First-principles data

compound & symmetry & method & result \\
\hline
VAlMgO₄ & No. 74 & r2SCAN+U & occupation n_3p per Al atom 0.7; Al 3p-band center vs. VBM (occupied states) -5.43 eV; occupation n_3d per V atom 3.1; V 3d-band center vs. VBM (occupied states) -2.35 eV; occupation n_2p per O atom 5.2; O 2p-band center vs. VBM (occupied states) -4.25 eV \\
C16H20Cl2FeMnN6O2 & P-1 & HSE06 & computed energy band gap 4.69 eV \\